DFT results

NiSi2 in Fm-3m, Zn migration by the vacancy mechanism, on Si's site, paired with a vacancy of Si by optB86b-vdW on r2SCAN geometries (remark: not checked against measurements; an upper bound; activation energies built on it missed their lab check) => migration barrier (in all three dimensions) 1.22 eV, top of the highest hop in which the guest moves (above the lowest guest-vacancy pair) 0.85 eV
O vacancy with added H and F near the interface of Si4O5N2 on Si(001), 0.3 Å into the amorphous Si4O5N2 from interface 1 by TASK (remark: one site in one model; one charge is only metastable; its depth differs with its charge; the same calculation in HSE06 missed its lab check) => transition level above valence band of Si (+2/+1) -0.56 eV, transition level above valence band of Si (+2/0) -1.06 eV, transition level above valence band of Si (+1/0) -1.56 eV